Computed values

compound & system & functional & remark & log10(k/s⁻¹) from the adsorbed state at 250 °C \\
\hline
model SiOCH (amorphous SiO2, methylated, Si-CH3: 2.8/nm², OH: 1.4/nm²) after the step MoO2Br2 + O-H* → O-MoO2Br* + HBr & reaction MoO2Br* + H2 → MoHOBr(OH)*, A = 1.45 nm², P = 10 Pa & transition-state theory on rev-vdW-DF2//r2SCAN+rVV10 & not checked against measurements; one patch of a glass that a learned potential made; the slab may have a lower form; with estimated vibrations & -5.3 \\